DFT results

[r²SCAN with independent particles and HSE06's gap] BaLu2ZnO5 [Pnma], gap: HSE06, wavelength: 589, thickness: 500: absorption coefficient at 589 nm = 0.00 per μm